DFT results

Compound	Case	Theory	Remark	Minimum E_seg with respect to an equivalent bulk CuAl2 site (negative if bound) [eV]
Ti substituting for Al at the (211) twin boundary in θ-CuAl2	1.36 solute atoms/nm²	r2SCAN	not checked against measurements; may include another fault beside the boundary	-0.57